Computed values

BaSrZnTeO6 (F-43m); mBJ; electron effective mass m*: 0.34 m_0